Ba4Po3S in Pm-3m was studied in MGGAC, where its computed energy band gap equals 2.26 eV.

Mg4TeSe3 in P-43m was studied in DFT (LDA), where its computed energy band gap equals 2.03 eV.

trigonal Cd$_3$Sn$_3$S$_4$Se$_2$ in P3m1, No. 156 was studied in DFT-PBEsol, where its computed energy band gap equals 0.00 eV.

Within DFT (LDA), monoclinic ordered Cs$_{1.5}$K$_{0.5}$AuBi in Pm, No. 6 (remark: doubtful: it relaxed to a cell whose proportions differ from the given one's by over 8%) is found to have a computed energy band gap of 0.87 eV.

Cu2Co2PtNi in P4/mmm (-1% biaxial strain in the (001) plane) was studied in DFT-PBEsol, where its computed energy band gap equals 0.00 eV.

Within DFT-HSE06, monoclinic YW$_5$ in P2/m, No. 10 is found to have a computed energy band gap of 0.00 eV.

Within DFT-r2SCAN, tetragonal PdCuGa$_2$ in P4/mmm, No. 123 (cell parameters taken from PdCuAl$_2$) is found to have a computed energy band gap of 0.00 eV.

Within DFT (LDA), tetragonal Al$_4$La in I4/mmm, No. 139 (cell parameters taken from Mg$_4$La) is found to have a computed energy band gap of 0.00 eV.

LaAu2Zn2 in I4/mmm (+1.5% uniaxial strain along [001]) was studied in HISS+SOC, where its computed energy band gap equals 0.00 eV.

hexagonal RbSi in P$\bar{6}$2m, No. 189 was studied in DFT-HSE06, where its computed energy band gap equals 1.82 eV.

trigonal LiTlO$_2$ in P3m1, No. 156 was studied in DFT-HSE06, where its computed energy band gap equals 2.13 eV.

Within DFT (LDA), tetragonal ordered Mg$_{0.5}$Zn$_{0.5}$O in P4/mmm, No. 123 (uniaxial [110] strain of +3%) is found to have a computed energy band gap of 1.63 eV. Measurements on Mg0.5Zn0.5O (alloy) find a band gap of 4.5 eV (film, metastable solid solution).

rhombohedral Zr$_2$SiN in R$\bar{3}$m, No. 166 was studied in DFT (LDA), where its computed energy band gap equals 0.00 eV.

tetragonal TiPtZn in P4mm, No. 99 was studied in SOGGA, where its computed energy band gap equals 0.00 eV.

trigonal CdAs$_2$O$_6$ in P$\bar{3}$1m, No. 162 was studied in QSGW, where its computed energy band gap equals 5.65 eV.

Within r2SCAN+rVV10, tetragonal YCuOSe in P4/nmm, No. 129 is found to have a computed energy band gap of 1.80 eV. As measured, it has an optical gap of 2.58 eV (polycrystal, bulk).